Calculated properties

| formula | space group | theory | remark | ΔH$_f$ [eV atom⁻¹] |
|---|---|---|---|---|
| corundum-type Ta$_2$Mg$_4$O$_9$ | - | DFT-HSE06 | - | -2.97 |
| MnTi$_4$Se$_8$ | F$\bar{4}$3m, #216 | DFT-r2SCAN | - | -1.26 |
| CdZnS2 | I-42d | rMS-RPBEl | doubtful: it includes the strain energy of another functional's geometry | -0.62 |
| InScLa$_2$O$_6$ | P2$_1$/c, #14 | DFT-PBEsol | - | -3.09 |
| ZnMg$_2$BN$_3$ | P6$_3$/mmc, #194 | DFT-r2SCAN | - | -0.86 |
| GaAl$_3$Mg$_2$O$_8$ | Cm, #8 | DFT-PBEsol | - | -2.78 |
| Ag6Cu3Al2In | C2/m | DFT-r2SCAN | - | 0.01 |
| KAg3ZrS4 | P-43m | LAK | - | -1.02 |
| TaNiGa | P-6m2 | PET-OMat-S (machine-learned potential) | - | -0.29 |
| CaMgPt2Al | I-4m2 | r²SCAN+D3(BJ) | doubtful: it includes the strain energy of another functional's geometry | -0.96 |
| Co$_2$Rh | P4/nmm, #129 | DFT-PBEsol | - | 0.07 |
| TiMnCrO6 | P312 | MS2 | not the ground state; doubtful: it includes the strain energy of another functional's geometry | -2.42 |
| VW2Ge3Si3 | I4mm | WC | doubtful: it includes the strain energy of another functional's geometry | -0.22 |
| HgZnBa$_4$AsP$_3$ | P1, #1 | N12 | doubtful: it includes the strain energy of another functional's geometry | -0.75 |
| KAgInCl6 | C2 | DFT-r2SCAN | - | -1.29 |
| AuAsTe | C2/m, #12 | PET-MAD-S 1.6 (machine-learned potential) | - | 0.03 |
| MgAs$_2$ | Cmce, #64 | PET-OMAD-S (machine-learned potential) | - | -0.31 |
| CoVAs | Pnma, #62 | PET-OMat-S (machine-learned potential) | - | -0.42 |
| MgPd3Au3 | P63/m | PET-OMat-S (machine-learned potential) | - | -0.33 |
| InGaTe3 | Cmc21 | rev-vdW-DF2 | - | -0.24 |
| Cu3Ag4AuAl | Cm | PET-OMat-S (machine-learned potential) | - | -0.02 |
| GaNi$_5$Ir$_2$ | Fmmm, #69 | SevenNet-l3i5 (machine-learned potential) | - | -0.10 |
| Sr2AgGa | P4/mmm | DFT-r2SCAN | - | -0.30 |
| CrTiP$_8$ | C2, #5 | DFT-PBEsol | - | -0.42 |